r²SCAN+rVV10 predicts that cubic NaF(100)/X1-La2SiO5(100), fit 2 has an ideal work of separation of 0.761 J/m^2, a shortest film–substrate distance of 2.32 Å and a dipole potential step across the interface of -0.0468 eV.
r²SCAN+rVV10 predicts that hexagonal C(0001)/cubic BaSnO3(100) has a shortest film–substrate distance of 3.22 Å and a dipole potential step across the interface of -0.911 eV.
r²SCAN+rVV10 with HSE06 band edges predicts that hexagonal Cd(0001) on cubic C(111) (remark: this method failed a lab check: a barrier's change between two metals on one substrate) has an n-type barrier height of 4.03 eV and a p-type barrier height of 1.28 eV.
r²SCAN+rVV10 gives Fm-3m SrF2(111) on Fm-3m MgO(100) an ideal work of separation of 0.467 J/m^2, a shortest film–substrate distance of 2.13 Å and a dipole potential step across the interface of -0.203 eV.
r2SCAN predicts that ScCoNi2Be2 (space group Cmmm) has a highest magnetic moment on any atom of 1.27 μ_B, a magnetisation μ_0M of 0.20 T, an absolute value of the spin polarization at E_F of 2 % and an energy of the lowest non-ferromagnetic order relative to the ferromagnetic state of 4.9 meV per magnetic atom.
r²SCAN+rVV10 gives P4/mmm CoPt(101) on C2/m Ta2Te3(20-1) an ideal work of separation of 1.13 J/m^2, a shortest film–substrate distance of 2.55 Å and a Φ(film) − Φ(substrate) of 0.328 eV.
r²SCAN+rVV10 predicts that rock-salt KF(100)/Ruddlesden-Popper Ba2ZrS4(001) has an ideal work of separation of 0.359 J/m^2, a shortest film–substrate distance of 2.65 Å and a dipole potential step across the interface of -1.53 eV.
HSE06 + SOC gives the ZnxCd1−xSe (x = 0.0625)–Zn0.25Mg0.75Se0.375Te0.625 heterointerface grown on MgSe0.6875Te0.3125(001) a conduction band offset ΔE_c (positive if lower in the first layer) of 1.34 eV, a valence band offset ΔE_v (positive if lower in the second layer) of -0.189 eV, a calculated band gap E_g of the first layer of 1.41 eV and a calculated band gap E_g of the second layer of 2.56 eV.
HSEsol predicts that Mg4HgAl2Te8 (space group I-4m2) has a calculated VBM–CBM gap of 1.8 eV.
HSE06 + SOC gives the GaN–In0.1875Al0.4375Ga0.375N heterointerface grown on GaN(0001) (remark: this method failed a lab check: barrier for holes) a valence band offset ΔE_v (positive if lower in the second layer) of 0.0762 eV.
r²SCAN+rVV10 with HSE06 band edges gives rock-salt KF(100) on zinc-blende ZnTe(100) a valence band offset ΔE_v (positive if lower in the substrate) of -5.33 eV and a conduction band offset ΔE_c (positive if lower in the substrate) of 1.04 eV.
r²SCAN+rVV10 predicts that trigonal La2O2S(0001)/orthorhombic SrGd2O4(001) has an ideal work of separation of 1.14 J/m^2, a shortest film–substrate distance of 2.33 Å and a dipole potential step across the interface of 0.203 eV.